{"compound": "IrY6Si2", "space_group": "P-62m", "method": "DFT-r2SCAN", "average interband ε₂ between 800 and 2500 nm": 33}
{"compound": "MgAgGa", "space_group": "P-62m", "method": "DFT-r2SCAN", "hyperbolic bandwidth [eV]": 0.00, "average interband ε₂ between 800 and 2500 nm": 58}